compound & case & method & remark & ⁷¹Ga QCC (C_Q) [MHz] \\
\hline
amorphous ternary oxide containing indium and gallium in a mole ratio of 1 to 5 & Ga atom (bonded to 5 O at 1.93 to 1.95 Å), sample 4, generated by quenching, no defect introduced & LAK on r2SCAN geometries & such values missed their lab check; a learned potential made the glass & 22.6 \\